Calculated properties

| crystal | case | functional | remark | result |
|---|---|---|---|---|
| t-phase Hf0.5Zr0.5O2 (P42/nmc) with 18.8% Tb (cation-site basis) and 4.69% compensating O vacancies (O-site basis) | zero stress, one Hf13Zr13Tb6O61 special quasirandom structure (SQS) | r2SCAN+rVV10 | this method missed its lab check; the tetragonal cell is distorted, and is tetragonal only on average; nearer to cubic than to tetragonal | mean static k value at fixed strain 29.6; minimum principal value of the static relative permittivity tensor at fixed strain 26.4; second-largest principal static permittivity at constant strain 28.2; largest principal low-frequency dielectric constant, clamped (fixed strain) 34.3 |
| Eu-doped m-ZrO2 (P21/c), 12.5 cat% Eu, with 3.12% compensating O vacancies | zero stress, one Zr28Eu4O62 special quasirandom structure (SQS) | r2SCAN+rVV10 | - | mean static k value at fixed strain 19.7; minimum principal value of the static relative permittivity tensor at fixed strain 16.8; second-largest principal static permittivity at constant strain 20.4; largest principal low-frequency dielectric constant, clamped (fixed strain) 21.9 |
| polar Pca2₁ HfO2 with anion-site N at 3.12% and charge-compensating O vacancies at 1.56% of the O sites | Hf32O61N2 cell, film with (001) orientation at -2% equibiaxial strain | DFT (LDA) | not checked against measurements | mean static k value at fixed strain 19.8; out-of-plane static dielectric constant at fixed strain 20.8; mean high-frequency relative permittivity 5.26; ε_11^S (static, a = long axis) 17.8; static relative permittivity ε_r along the b axis at constant strain 20.8; clamped static relative permittivity along the polar axis c 20.8 |
| La-doped m-HfO2 (P21/c), 12.5 cat% La, with 3.12% compensating O vacancies | in-plane cell vectors of the polar phase's (001) plane scaled by +2% biaxial strain, own orientation of lowest energy, one special quasi-random Hf28La4O62 cell | r2SCAN+rVV10 | not checked against measurements | mean static k value at fixed strain 18.6; out-of-plane static dielectric constant at constant strain, long and twofold axes lying in the film plane 20.7; mean high-frequency relative permittivity 4.51; minimum principal value of the static relative permittivity tensor at fixed strain 16.3; second-largest principal static permittivity at constant strain 18.9; largest principal low-frequency dielectric constant, clamped (fixed strain) 20.8 |
| monoclinic (P21/c) HfO2 with V on 12.5% of the cation sites and N on 6.25% of the anion sites | stress-free, one quasi-random Hf28V4O60N4 cell | DFT-PBEsol | - | mean static k value at fixed strain 20.7; minimum principal value of the static relative permittivity tensor at fixed strain 16.7; second-largest principal static permittivity at constant strain 22.1; largest principal low-frequency dielectric constant, clamped (fixed strain) 23.2 |
| HfO2 in the tetragonal P42/nmc phase with 3.12% barium and 6.25% tantalum substitution on the cation sublattice | zero stress, one Hf29Ta2BaO64 special quasirandom structure (SQS) | DFT-PBEsol | the same calculation in r2SCAN+rVV10 missed its lab check; the tetragonal cell is distorted, and is tetragonal only on average | mean static k value at fixed strain 32.6; minimum principal value of the static relative permittivity tensor at fixed strain 24.9; second-largest principal static permittivity at constant strain 33.2; largest principal low-frequency dielectric constant, clamped (fixed strain) 39.6 |
| superlattice of alternating (111) layers of perovskite BaTiO3 and BaSnO3 | 3:1 cation-plane layering, stress-free cell, C2 symmetry, pc axes with a ≤ b ≤ c, single domain at 0 K under fixed strain | r2SCAN+rVV10 with PBEsol's Born charges and ε∞ | this method missed its lab check; a very soft mode makes the permittivity uncertain normal to the layers; functionals disagree on whether it's polar; the cell is polar, so this may be a frozen ferroelectric's response | average total (electronic + ionic) dielectric constant 281; cross-plane static dielectric constant κ 116; ε_a(0) 660; ε_b(0) 90.0; c-axis static dielectric constant 90.0 |
| m-Hf0.5Zr0.5O2 (space group P21/c) with substitutional La at 12.5% and Ti at 6.25% of cation sites plus charge-compensating vacancies at 3.12% of O sites | zero stress, one Hf13Zr13La4Ti2O62 special quasirandom structure (SQS) | hybrid DFT (HSE06) | - | mean static k value at fixed strain 21.5; minimum principal value of the static relative permittivity tensor at fixed strain 18.0; second-largest principal static permittivity at constant strain 22.9; largest principal low-frequency dielectric constant, clamped (fixed strain) 23.8 |
| anatase TiO2 co-doped with 1 In and 1 V on Ti sites per 16 formula units | stress-free P1 cell, most stable atomic arrangement found, axes from the ideal anatase lattice (a ≤ b), evaluated for a single domain at 0 K with strain clamped | DFT-PBEsol | the same calculation in r2SCAN+rVV10 missed its lab check; a very soft mode makes the permittivity uncertain along one axis; the cell is polar, so this may be a frozen ferroelectric's response | average total (electronic + ionic) dielectric constant 83.8; ε_a(0) 170; ε_b(0) 51.1; c-axis static dielectric constant 30.5 |
| (Al + Mo)-doped rutile TiO2 (16-f.u. cell, Ti sites substituted with 2 Al and 1 Mo) | T = 0 K, single domain, strain fixed at the zero-stress geometry, most favorable configuration found, SG Cm, ideal rutile cell axes, a ≤ b | r2SCAN+rVV10 with PBEsol's Born charges and ε∞ | this method missed its lab check; functionals disagree on whether it's polar; the cell is polar, so this may be a frozen ferroelectric's response; undoped rutile TiO2 comes out much too soft | average total (electronic + ionic) dielectric constant 201; ε_a(0) 207; ε_b(0) 207; c-axis static dielectric constant 189 |
| m-Hf0.5Zr0.5O2 (space group P21/c) with substitutional Ta at 12.5% of cation sites and N at 6.25% of anion sites | zero stress, one Hf14Zr14Ta4O60N4 special quasirandom structure (SQS) | DFT (LDA) | - | mean static k value at fixed strain 19.7; minimum principal value of the static relative permittivity tensor at fixed strain 16.1; second-largest principal static permittivity at constant strain 21.1; largest principal low-frequency dielectric constant, clamped (fixed strain) 21.8 |
| P21/c monoclinic phase of Hf0.5Zr0.5O2 with Sn dopants occupying 6.25% of cation sites | in-plane cell vectors of the polar phase's (111) plane scaled by -2% biaxial strain, own orientation of lowest energy, one special quasi-random Hf15Zr15Sn2O64 cell | DFT (r2SCAN) | not checked against measurements; the monoclinic phase is strongly distorted | mean static k value at fixed strain 21.0; static out-of-plane κ at fixed strain, long axis ≈55° and twofold axis ≈55° from the film normal, normal within its acute angle 20.1; mean high-frequency relative permittivity 4.66; minimum principal value of the static relative permittivity tensor at fixed strain 15.3; second-largest principal static permittivity at constant strain 20.8; largest principal low-frequency dielectric constant, clamped (fixed strain) 26.9 |
| Y-P co-doped m-Hf0.5Zr0.5O2 (P21/c), 3.12 cat% Y and 3.12 cat% P | zero stress, one Hf15Zr15YPO64 special quasirandom structure (SQS) | r2SCAN+rVV10 | - | mean static k value at fixed strain 18.6; minimum principal value of the static relative permittivity tensor at fixed strain 15.6; second-largest principal static permittivity at constant strain 19.4; largest principal low-frequency dielectric constant, clamped (fixed strain) 20.7 |
| Hf0.5Zr0.5O2 in the tetragonal P42/nmc phase with 9.38% lanthanum and 9.38% phosphorus substitution on the cation sublattice | zero stress, one Hf13Zr13La3P3O64 special quasirandom structure (SQS) | r2SCAN+rVV10 | this method missed its lab check; the tetragonal cell is distorted, and is tetragonal only on average | mean static k value at fixed strain 32.5; minimum principal value of the static relative permittivity tensor at fixed strain 26.7; second-largest principal static permittivity at constant strain 31.1; largest principal low-frequency dielectric constant, clamped (fixed strain) 39.8 |
| zinc-doped Hf0.5Zr0.5O2 in the polar Pca2_1 phase, Zn on 3.12% of cation sites with compensating V_O on 1.56% of O sites | (111)-oriented film at +2% biaxial strain, single Zr16Hf15ZnO63 special quasirandom structure | DFT (r2SCAN) | not checked against measurements | mean static k value at fixed strain 26.6; out-of-plane static dielectric constant at fixed strain 24.8; mean high-frequency relative permittivity 4.82; ε_11^S (static, a = long axis) 21.4; static relative permittivity ε_r along the b axis at constant strain 28.9; clamped static relative permittivity along the polar axis c 29.7 |
| thulium-doped Hf0.5Zr0.5O2 in the polar Pca2_1 phase, Tm on 6.25% of cation sites with compensating V_O on 1.56% of O sites | zero stress, one Hf15Zr15Tm2O63 special quasirandom structure (SQS) | r2SCAN+rVV10 | - | mean static k value at fixed strain 22.7; ε_11^S (static, a = long axis) 19.7; static relative permittivity ε_r along the b axis at constant strain 23.9; clamped static relative permittivity along the polar axis c 24.4 |
| Ruddlesden-Popper Ba4Hf3O10 | (001) film at 0% biaxial strain, space group I4/mmm, the ideal Ruddlesden-Popper cell's axes a ≤ b, single domain at 0 K and fixed strain | DFT-PBEsol | not checked against measurements; its symmetry isn't settled | average total (electronic + ionic) dielectric constant 36.9; out-of-plane static dielectric constant 26.5; ε_a(0) 42.1; ε_b(0) 42.1; c-axis static dielectric constant 26.5 |
| HfO2 in the tetragonal P42/nmc phase with 6.25% silicon and 6.25% tin substitution on the cation sublattice | zero stress, one Hf28Si2Sn2O64 special quasirandom structure (SQS) | DFT (r2SCAN) | the same calculation in r2SCAN+rVV10 missed its lab check; the tetragonal cell is distorted, and is tetragonal only on average; functionals disagree widely | mean static k value at fixed strain 22.4; minimum principal value of the static relative permittivity tensor at fixed strain 16.0; second-largest principal static permittivity at constant strain 24.6; largest principal low-frequency dielectric constant, clamped (fixed strain) 26.6 |
| perovskite CaTiO3 with 1 K for Ca and 1 Nb for Ti per 8 formula units | single SQS realization, relaxed to zero stress then held at constant strain, P1 symmetry, a ≤ b ≤ c in the pseudocubic frame, monodomain state at 0 K | r2SCAN+rVV10 with PBEsol's Born charges and ε∞ | this method missed its lab check; the perovskite cell's tilts and polarity may come from its cation order; the cell is polar, so this may be a frozen ferroelectric's response; r2SCAN+rVV10 overestimates undoped CaTiO3's permittivity | average total (electronic + ionic) dielectric constant 177; ε_a(0) 210; ε_b(0) 225; c-axis static dielectric constant 96.6 |
| perovskite SrTiO3 with 4 Bi for Sr and 4 Sc for Ti in 8 formula units | one quasi-random cell, stress-free, space group Cc, pseudocubic axes a ≤ b ≤ c, single domain at 0 K and fixed strain | r2SCAN+rVV10 with PBEsol's Born charges and ε∞ | this method missed its lab check; the cell is polar, so this may be a frozen ferroelectric's response; omits the quantum motion that keeps real SrTiO3 non-polar | average total (electronic + ionic) dielectric constant 44.2; ε_a(0) 59.6; ε_b(0) 36.5; c-axis static dielectric constant 36.5 |
| t-phase ZrO2 (P42/nmc) with 6.25% Na (cation-site basis) and 4.69% compensating O vacancies (O-site basis) | zero stress, one Zr30Na2O61 special quasirandom structure (SQS) | DFT (LDA) | the same calculation in r2SCAN+rVV10 missed its lab check | mean static k value at fixed strain 33.2; minimum principal value of the static relative permittivity tensor at fixed strain 23.6; second-largest principal static permittivity at constant strain 34.8; largest principal low-frequency dielectric constant, clamped (fixed strain) 41.0 |
| polar orthorhombic (Pca21) Hf0.5Zr0.5O2 with Pr on 12.5% of the cation sites and compensating vacancies on 3.12% of the O sites | stress-free, one quasi-random Hf14Zr14Pr4O62 cell | r2SCAN+rVV10 | - | mean static k value at fixed strain 24.6; ε_11^S (static, a = long axis) 21.4; static relative permittivity ε_r along the b axis at constant strain 25.0; clamped static relative permittivity along the polar axis c 27.5 |
| Al-doped ferroelectric ZrO2 (Pca21, 6.25% cation substitution, 1.56% of O sites vacant for charge compensation) with dopants filling adjacent (001) cation planes one after another | unstrained Zr30Al2O63 supercell | DFT (r2SCAN) | - | mean static k value at fixed strain 26.4; ε_11^S (static, a = long axis) 21.4; static relative permittivity ε_r along the b axis at constant strain 28.0; clamped static relative permittivity along the polar axis c 29.9 |
| Y,Ge-codoped polar orthorhombic (Pca2_1) HfO2 with Y on 12.5% and Ge on 6.25% of the cation sites and compensating vacancies on 3.12% of the O sites | zero stress, one Hf26Y4Ge2O62 special quasirandom structure (SQS) | DFT (r2SCAN) | - | mean static k value at fixed strain 23.0; ε_11^S (static, a = long axis) 19.4; static relative permittivity ε_r along the b axis at constant strain 23.6; clamped static relative permittivity along the polar axis c 25.9 |